{"compound": "magnesium imide", "space_group": "P4/nmm", "method": "r²SCAN's bands and phonons, by Fröhlich's formula", "larger of the electron and hole Fröhlich coupling constants, using r2SCAN phonons": 2.1}